According to LDA, a sheet of MnNiCl2Br2 (C2/m) (1 layer) has a largest spin moment on one atom of 4.477 μB.